DFT results

Task: estimate the rev-vdW-DF2 result for a vacancy of Pt beside an adatom of H in free-standing monolayer 1T-PtSe2 (remark: depends on the cell's size; the same atoms are lower as another defect; not checked against measurements).
Answer: binding energy (positive if they attract) (between neutral defects) 1.20 eV